{"formula": "tetragonal Pu2Rh2In", "sg": "P4/mbm", "xc": "DFT-LDA", "energy of formation [eV/atom]": -0.54}